crystal  symmetry  case  functional  remark  result
In adatom on free-standing graphene with a hexavacancy (one six-membered ring missing) whose 6 rim atoms are replaced by N  -  -  HSE06+rVV10 on r2SCAN+rVV10 geometries  the same calculation in r2SCAN+rVV10 missed its lab check  binding energy at the most stable site, relative to the free atom (positive = bound) 3.82 eV; transition-state energy relative to the isolated atom, for passage through the sheet -3.58 eV; energy of the most strongly bound site measured from the adatom state on the pristine sheet -2.88 eV; energy relative to an adatom on the pristine sheet at the transition state for passing through -2.64 eV
Si(100)-(2×1), with one Br on each dimer atom  -  etch step (*Si)2(*SiBr)SiBr + HF(g) → (*Si)2(*SiBr)SiF + HBr(g) (HF replacing Br), 1.18 nm² cell  HSE06-D3(BJ)//r2SCAN+rVV10  its k-points omit Γ, so the gap may be too wide  calculated thin-slab bandgap (before the etch step, surface states included) 1.93 eV; energy of the highest occupied state of the initial slab, referenced to vacuum -6.26 eV; lowest unoccupied orbital energy of the initial slab on the absolute vacuum scale -4.33 eV; calculated band gap of the thin slab at the transition state, including surface states 1.92 eV; calculated electronic band gap of the thin slab model at the end of the step, including surface states, with any evolved gas removed 1.93 eV; E<sub>HOMO</sub> − E<sub>vac</sub> of the slab (after the step, any gaseous product desorbed) -6.35 eV
trimolybdenum silicide  Pm-3n  -  RPBE on rescaled r2SCAN geometries  not checked against measurements  bulk ballistic conductance per unit area along [1-21] at 300 K 0.775 ×10¹⁵ S/m²
interstitial H at the asymmetric 52.2° grain boundary (3 -4 0)/(2 -11 10) (Σ75) in bcc Mo  -  site ranked 24 of 210 from the most stable by a learned potential, 0.67 solute atoms per nm²  LAK + Landauer transport  the same calculation in r2SCAN missed its lab check on pure metals' clean boundaries  added area-specific resistance vs. the undoped boundary 0.023 fΩ m²; specific resistance (resistance × area) 1.02 fΩ m²; 1 − T̄ for electrons incident from the (3 -4 0) grain (T̄ = mean transmission probability) 54.1 %; 1 − T̄ for electrons incident from the (2 -11 10) grain (T̄ = mean transmission probability) 53.4 %; Landauer–Büttiker conductance per unit area 0.5257 ×10¹⁵ S/m²
the gas-phase dissociative ionization e⁻ + AsCl2(NEt2) → AsCl2⁺ + NEt2 + 2 e⁻  -  -  B2GP-PLYP-D3(BJ)//ωB97X-D3(BJ)  not checked against measurements  minimum energy thermochemically required for the reaction at 0 K 11.20 eV
alpha-quartz silica  -  (H<sub>i</sub>–C<sub>O</sub>) defect complex, most stable geometry for each charge state  r²SCAN  the supercell may bias an open shell's anisotropy; not checked against measurements  biaxial strain coefficient of the formation energy, (001) plane, tensile strain positive, charge state q = 0 -46 meV/%; dE_f/dε for uniaxial stress ∥ [100] (ε > 0 in tension, q = 0, min. over orientations) -44 meV/%; highest slope of formation energy vs. tensile strain among defect orientations, uniaxial stress along [100], charge 0 -5 meV/%
clean Cu(111) vs. amorphous SiO<sub>2</sub> with 4.1 OH/nm²  -  initial uptake of trichloro(cyclopentadienyl)hafnium after the inhibitor butanethiol (100 Pa; a full layer wherever it stays), P<sub>prec</sub> = 10 Pa  transition-state theory on optB88-vdW//r2SCAN+rVV10 (no better than guessing on published processes)  r2SCAN+rVV10 missed its lab check on sticking probabilities; first steps on ideal surfaces, not a film's selectivity; one patch of a glass that a learned potential made; the limits are for a further step that takes 1 s or no time; the slab has a lower form; this approach missed its lab check on selectivity; uptake on Cu(111) is rough; uptake on SiO2 may be too low  lower limit of log10 r<sub>uptake</sub>(Cu(111)) − log10 r<sub>uptake</sub>(SiO<sub>2</sub>) at 150 °C -41.5; lower limit of log10 r<sub>uptake</sub>(Cu(111)) − log10 r<sub>uptake</sub>(SiO<sub>2</sub>) at 250 °C -33.7; orders of magnitude by which uptake on Cu(111) is faster than on SiO<sub>2</sub> at 150 °C, upper limit -32.3; orders of magnitude by which uptake on Cu(111) is faster than on SiO<sub>2</sub> at 250 °C, upper limit -26.3
the reaction Al(EtCp)Cl* → AlCl* + (EtCp)* on Al/Ni-terminated NiAl(110)  -  -  harmonic transition-state theory on optB88-vdW//rev-vdW-DF2  the same calculation in rev-vdW-DF2 missed its lab check on barriers; the saddle has no imaginary mode on a rigid slab  log10 of the forward rate constant in s⁻¹ at 200 °C 6.8; log10 of the forward rate constant in s⁻¹ at 300 °C 7.7; log10 of the forward rate constant in s⁻¹ at 400 °C 8.4; 300 °C reverse rate constant per site at unit coverages, log10(k/s⁻¹) 11.9
splitting of adsorbed CO into carbon and oxygen adatoms on the (10-15) surface of ruthenium precovered with 8.9 CO per square nanometer  -  1.35 nm² of surface per periodic cell  harmonic transition-state theory on r2SCAN+rVV10//rev-vdW-DF2  the same calculation in rev-vdW-DF2 missed its lab check on clean surfaces' barriers; the layer rearranges into a higher form than its reference, and a lower one may exist; the search may have missed a lower arrangement of the layer  log10 of the forward rate constant in s⁻¹ at 200 °C 0.2; log10 of the forward rate constant in s⁻¹ at 300 °C 2.4; log10 of the forward rate constant in s⁻¹ at 400 °C 4.0; 300 °C reverse rate constant per site at unit coverages, log10(k/s⁻¹) 3.5
amorphous InGaZnO4 of low density (5.53 g/cm³)  -  Zn atom (bonded to 5 O; 2.72 Å from the defect) at interstitial H (charge -1; as H on metal; nearest metals Zn at 1.7 Å, Zn at 1.9 Å, Zn at 2.1 Å, Ga at 2.7 Å and Zn at 2.7 Å)  r²SCAN  not checked against measurements; a learned potential made the glass; usually not the lowest form at this charge; without the cell's charged background, about 0.2 eV higher per unit of positive charge; with the core hole its sign may differ  initial-state contribution to the Zn 1s binding energy shift from the average over Zn atoms in the defect-free film -0.80 eV; Zn 1s binding energy shift in the initial-state approximation, relative to the same atom without the defect -0.10 eV
a free-standing (100) film of 2 cation layers cut from non-polar orthorhombic (Pbcn) Hf0.5Zr0.5O2  -  indexed on a 4.9 × 5.7 × 5.2 Å cell, Hf and Zr in alternate planes, bare  one-shot HSE06 on r2SCAN+rVV10 orbitals and geometries  not checked against measurements  ΔE<sub>bulk</sub> of the parent phase relative to the m-phase (P21/c) 82.2 meV per cation
AlI3  P21/c  -  rev-vdW-DF2  not checked against measurements  E<sub>f</sub> (from solid Al and I₂ gas) -0.95 eV per atom
additional Sr atom in organosilicate glass (SiCOH) with a 25% fraction of CH<sub>2</sub> bridging groups  -  q = +1, midgap Fermi level, mean over the most stable site in each supercell  r2SCAN+rVV10 on r2SCAN geometries  not checked against measurements; the glass is a bond-switching model  solution energy with bulk strontium as the reference state -0.51 eV; dissolution energy with respect to a free Sr atom -2.49 eV
tantalum disilicide  P6<sub>2</sub>22  Mo<sub>Si</sub> defect  r²SCAN  -  q<sub>Bader</sub>(Mo) 0.04 e; local magnetic moment on Mo 0.0 μ_B; relaxation volume 6.5 Å³; shortest Mo-Si interatomic distance 2.62 Å; shortest Mo-Ta interatomic distance 2.65 Å
polar o-phase (Pca21) ZrO<sub>2</sub> containing uncompensated O vacancies at a site concentration of 6.25%  -  unstressed Zr<sub>32</sub>O<sub>60</sub> supercell, single-domain, long axis labelled 1, positive 3 along the polarization relative to the fluorite parent phase  r²SCAN  not checked against measurements  e33 -2.20 C/m2; e31 -1.48 C/m2; e32 -1.71 C/m2; e15 -0.22 C/m2; e24 0.69 C/m2
initially adsorbate-free β-Ga<sub>2</sub>O<sub>3</sub>(010) surface in a rearranged configuration, at an adsorbed HCl loading of 10.2/nm²  -  simulation cell with a 1.37 nm² cross-section parallel to the surface  r2SCAN+rVV10  a rebuilt layer, which a real surface needn't reach  surface-modification-induced change in vacuum level relative to the electrostatic potential at the slab center 0.03 eV
a-HfO<sub>2</sub>/a-SiO<sub>2</sub> between TiN(001) electrodes with 1.7 extra O atoms per nm²  -  O atom (bonded to 3 Hf at 2.01 to 2.36 Å; 2.8 Å from the defect's centre; 4.3 Å into the amorphous HfO2 from the electrode's outer plane) at C on O's site (2.1 Å into the amorphous HfO2 from the electrode's outer plane) in a stack  PBEsol ΔSCF on r2SCAN geometries  atoms' shifts narrowly missed their lab check; one small model of the interface; includes a wider rearrangement of the stack  ΔE<sub>B</sub>(O 1s) relative to the same atom in the defect-free system -0.32 eV; O 1s binding-energy shift excluding final-state screening, vs. the same atom with no defect -0.19 eV; final-state (screening) contribution to the O 1s binding energy shift relative to the same atom in the defect-free structure -0.13 eV
non-crystalline Ga-Zn oxide of metal composition Ga:Zn = 1:1  -  Zn atom (bonded to 4 O and 1 H; to 4 O without the defect; 1.89 Å from the defect) at interstitial H (charge -1; as H on metal; nearest metals Zn at 1.7 Å, Zn at 1.9 Å, Ga at 2.4 Å, Ga at 3.2 Å and Zn at 3.3 Å)  LAK on r2SCAN geometries  such values missed their lab check; a learned potential made the glass; usually not the lowest form at this charge  zinc-67 quadrupolar coupling C_Q -16.3 MHz
reaction CoCl<sub>2</sub>* + SiI<sub>3</sub>* → CoCl* + SiClI<sub>3</sub>* on the Co/Si-terminated CoSi(100) surface  -  -  harmonic transition-state theory on rev-vdW-DF2  this method missed its lab check on barriers; only an estimate, as no saddle converged; further bonds break past the saddle  log10 k<sub>fwd</sub> (s⁻¹ per site, unit coverages) at 200 °C 5.8; log10 k<sub>fwd</sub> (s⁻¹ per site, unit coverages) at 300 °C 7.0; log10 k<sub>fwd</sub> (s⁻¹ per site, unit coverages) at 400 °C 7.9
one W atom on a substrate-free 1T-PtS<sub>2</sub> single layer with an isolated S vacancy in the upper atomic plane of S  -  transition-state structure for through-plane migration across the sheet  r2SCAN+rVV10  -  deformation energy of the sheet 0.35 eV
MoO2Cl2 adsorbed on bare monoclinic HfO2(-111)  -  coverage 0.76 per nm², intact  r2SCAN+rVV10  -  min. d(Cl–Hf), adsorbate Cl to surface Hf 2.58 Å; min. d(Mo–O), adsorbate Mo to surface O 1.86 Å; min. d(O–Hf), adsorbate O to surface Hf 2.13 Å; largest change in Mo-Cl bond length on adsorption 0.279 Å; largest change in Mo-O bond length on adsorption 0.094 Å
β-Si<sub>3</sub>N<sub>4</sub>(0001) surface with 6.0 NH<sub>2</sub>/nm² and 6.0 NH/nm²  -  reaction N-H* + N-Hf(NMe2)3* → (N)2Hf(NMe2)2* + HNMe2 (later ligand exchange; following N-H* + Hf(NMe2)4 → N-Hf(NMe2)3* + HNMe2; the grafted Hf is bonded to one NH and one NH2 of the surface), cell cross-section 1.50 nm² parallel to the surface  r2SCAN+rVV10  -  TS distance between the H and N atoms that become bonded 1.36 Å; d(N–H) at the TS (bond cleaved) 1.25 Å; d(Hf–N) at the TS (bond cleaved) 2.32 Å; lower bound on ν<sub>imag</sub> at the transition state 1097 1/cm
the gas-phase ion-pair formation e⁻ + WClBr2 → WBr2⁺ + Cl⁻ + e⁻  -  -  B2GP-PLYP-D3(BJ)//ωB97X-D3(BJ)  not checked against measurements  minimum energy thermochemically required for the reaction at 0 K 8.74 eV
alpha-Al2O3  R-3c  N on O's site, charge +5, N relaxed off the site, like an interstitial beside a vacancy  HSE  -  distance r(N–O) to the 2 nearest O atoms adjacent to N or to its site before relaxation 1.26 Å; N–O stretching force constant for the 2 nearest O atoms among the neighbors of N and of its initial site 44.3 eV/Å²; distance r(N–Al) to the 2 nearest Al atoms adjacent to N or to its site before relaxation 2.87 Å; N–Al stretching force constant for the 2 nearest Al atoms among the neighbors of N and of its initial site 0.6 eV/Å²; interatomic distance between N and the 3rd through 4th nearest of the aluminum atoms neighboring it or its unrelaxed position 3.06 Å; N–Al bond-stretching force constant (3rd to 4th closest Al atoms among the neighbours of N and of its original site) 0.7 eV/Å²
In<sub>2</sub>O<sub>3</sub> (bixbyite), (111) surface, no adsorbates  -  reaction InCl3(CO)* + 3 H* (on O) → In vacancy holding 3 H + InCl3(CO)(g) at a top In atom (originally bonded to 5 O), simulation cell with a 1.78 nm² cross-section parallel to the surface  r2SCAN+rVV10  not checked against measurements; a state may be metastable; the last uptake includes an O atom's return to its site  E<sub>des</sub> of the etch product 2.58 eV
boron at the coincidence-lattice interface of iridium (111) with the nitrogen-terminated (111) face of TiN  -  1.02 nm² of interface per solute atom, surface cell ratio 16:13, relative rotation 13.9°, residual TiN strain 0.8% / 0.8%  r²SCAN  not checked against measurements; an idealized interface, with no sites tried inside the TiN  minimum segregation energy over all sites, relative to an interstitial site in bulk Ir (negative if bound) -1.68 eV
adsorbed layer of C atoms on Hf/N-terminated HfN(100)  -  1.03 nm² of surface per periodic cell  optB88-vdW//rev-vdW-DF2  not checked against measurements; the program warned about an electronic state  ΔE<sub>f</sub> per adsorbate at 1.0 nm^-2 vs. CH<sub>4</sub>(g) and H<sub>2</sub>(g), mean 2.59 eV; ΔE<sub>f</sub> per adsorbate at 3.9 nm^-2 vs. CH<sub>4</sub>(g) and H<sub>2</sub>(g), mean 2.41 eV; ΔE<sub>f</sub> per adsorbate at 5.8 nm^-2 vs. CH<sub>4</sub>(g) and H<sub>2</sub>(g), mean 2.65 eV
4H-silicon carbide  P6<sub>3</sub>mc  (H<sub>i</sub>–Cl<sub>C</sub>) defect complex, 4H polytype, charge +2, Cs symmetry, local vibrational mode: the 2nd highest of 3, a bend or wag of H across its bond to Si  RPBE at r2SCAN's lattice  the structure may be metastable in r2SCAN  harmonic frequency 1374 1/cm
the gas-phase dissociation Ru(CO)4 → Ru(CO)3 + CO  -  -  PBE0-D3(BJ)//ωB97X-D3(BJ)  not checked against measurements  0 K bond dissociation energy 1.82 eV
gaseous BiH  -  -  PBE0-D3(BJ)  spin-orbit coupling is treated only roughly  d_Bi-H (central atom-ligand bond) 1.792 Å; IAO charge on the central Bi 0.09 e; Bader charge of the central Bi atom 0.29 e
reactant complex of the gas-phase reaction Ru(C2H5)Cp(CO) + HOSiH2OSiH2OH → RuH(OSiH2OSiH2OH)(C2H5)Cp(CO)  -  singlet; second reactant: a molecular model of a pair of neighbouring silanols; surface modeled: silica  r2SCAN-D4//ωB97X-D3(BJ)  not checked against measurements  relative enthalpy ΔH at 298 K (isolated reactants taken as zero) -46.8 kJ mol⁻¹
C  Fd-3m  interstitial Ru, in the growth that favours it most, with chemical potentials relative to the elements of 0 eV for Ru  r2SCAN with HSE06 band edges  a lower state may be missing; not converged with the cell's size; not checked against measurements  energy of formation for net charge +1 with the electron chemical potential at the VBM 17.42 eV; energy of formation for net charge 0 with the electron chemical potential at the VBM 19.88 eV; energy of formation for net charge -1 with the electron chemical potential at the VBM 23.65 eV; defect formation energy at mid-gap 19.88 eV